Simulation summary

With r²SCAN on r²SCAN+rVV10 geometries, we obtain for a surface W atom (bonded to H, O and 10 W, and to O of the adsorbate; 1.1 Å below the adsorbate-free surface's top heavy atom) beside the adsorbed product of the step H2O → OH* + H* (H2O dissociates at a bond to H) on W(110) with half a monolayer of O adsorbed at three-fold hollows in a (2×1) pattern (surface coverage 0.88 nm⁻²) (remark: the product may have lower forms) a ground-state QTAIM charge of W of 0.72 e and a Bader charge on W in the core-hole state, including the charge of the hole of 0.17 e.